Si(100)-(2×1), with one H on each dimer atom, after adsorbing 2.5 HF per nm², removal of one surface atom as SiF3(g), 1.18 nm² cell by rev-vdW-DF2//r2SCAN+rVV10 (remark: not checked against measurements; a rebuilt layer, which a real surface needn't reach; an upper bound) => removal energy of the most easily removed site found, with surface species providing any ligands 3.23 eV